Simulation summary

[r²SCAN] orthorhombic AuCuK2S4 (Amm2): G = 8 GPa, modulus of elasticity = 21 GPa